Calculated properties

With DFT-PBE, we obtain for Zn_Ru in Al2CoRu (Fm-3m) (1 out of 8) a density of electronic states g(E) within roughly 0.4 eV on either side of the Fermi level of 0.396 states/eV per atom.
Calculations on neutral Va_Ge in Si2CGe (P-4m2) (supercell of 32 atoms) with DFT-PBE yield a density of electronic states g(E) within roughly 0.4 eV on either side of the Fermi level of 0.159 states/eV per atom.
Calculations on Ge_Sb in rhombohedral Sb (1 out of 32) with rev-vdW-DF2 yield a density of electronic states g(E) within roughly 0.4 eV on either side of the Fermi level of 0.202 states/eV per atom.
With DFT-r2SCAN, we obtain for TiNb2Al9 (C2/m) a density of electronic states g(E) within roughly 0.4 eV on either side of the Fermi level of 0.262 states/eV per atom.
Calculations on neutral Va_Al (site 3 of 4) in Al5Ta3 (Pmmm) (supercell of 32 atoms) with DFT-PBEsol yield a density of electronic states g(E) within roughly 0.4 eV on either side of the Fermi level of 0.498 states/eV per atom.
With DFT-PBE, we obtain for pyrite-type PtSb2 (Pa-3) a density of electronic states g(E) within roughly 0.4 eV on either side of the Fermi level of 0.203 states/eV per atom.
With AM05, we obtain for tetragonal Al3Zr (remark: doubtful) a density of electronic states g(E) within roughly 0.4 eV on either side of the Fermi level of 0.257 states/eV per atom.
With DFT-PBEsol, we obtain for Eu2Pt2Al5Ga (Amm2) a density of electronic states g(E) within roughly 0.4 eV on either side of the Fermi level of 1.085 states/eV per atom, a spin polarization around the Fermi energy of 60.24 %, a largest atomic spin magnetic moment of 6.648 μB and an energy relative to the composition-weighted average of EuPtGa3 and EuPtAl3 in their I4mm forms of -33.94 meV atom⁻¹.